Y3Cu3Al2In [Amm2] by DFT-PBEsol (remark: doubtful: the reference from which the result counts may be unsound) => ΔE_mix vs. P-62m YCuIn and P-62m YCuAl 1.286 meV per atom